Computed values

| formula | space group | system | functional | remark | result |
|---|---|---|---|---|---|
| V3WO8 | Cmmm | (001) in-plane biaxial strain of +2% | r2SCAN | - | density of states within about 0.4 eV of the Fermi level 0.332 states/eV per atom; spin polarisation near the Fermi level 98.14 %; largest spin moment on one atom 1.681 μB; energy relative to the unstrained cell 10.31 meV/atom; mean in-plane stress, positive in tension 8.245 GPa |
| AlPGeS | P3m1 | - | PET-OMAD-S+D3(BJ) (machine-learned potential) | - | bulk modulus 53 GPa |
| Zn3Hg2Se2STe2 | P1 | P1-type order, 54% pairs of dissimilar atoms | Stillinger-Weber (force field) | - | volume 26.4 Å³/atom |
| cubic CaVO3 | Pm-3m | - | PBEsol | - | density of states within about 0.2 eV of the Fermi level 0.302 states/eV per atom |
| pyrochlore-type lanthanum zirconate | - | (111) in-plane biaxial strain of -1.2% | HSE06+BSE | doubtful | binding energy of the lowest direct exciton 0.457 eV; refractive index at 589 nm with excitons 2.150 |
| TaCa2O3 | Immm | - | mBEEF | - | density of states within about 0.2 eV of the Fermi level 0.418 states/eV per atom |
| TiCsS2 | R3m | - | r2SCAN | - | elastic constant C33 124.8 GPa; elastic constant C44 29.56 GPa; largest spin moment on one atom 0.843 μB; Poisson's ratio (Hill average) 0.223; longitudinal speed of sound in a polycrystal 4.529 km/s; transverse speed of sound in a polycrystal 2.704 km/s |
| Cu8Pd | I4/mmm | uniaxial strain ∥ [001]: +2.4%, transverse dimensions constant | PET-OMAD-S (machine-learned potential) | - | energy relative to the unstrained cell 3.824 meV/atom; uniaxial stress, positive in tension 4.274 GPa |